Computed values

ZnAs (Cm) by r²SCAN → G 29.0 GPa, Young modulus 75.6 GPa, Poisson's ratio ν 0.30, calculated density 5.65 g/cm³, K 62.3 GPa, elastic anisotropy (universal index) 3.1
Al1 Ba1 Ca1 Mg1 (F-43m) by r²SCAN → Bader partial charge averaged over Ba sites 0.91 e, Bader partial charge averaged over Ca sites 1.28 e, Bader partial charge averaged over Mg sites -0.46 e, Bader partial charge averaged over Al sites -1.73 e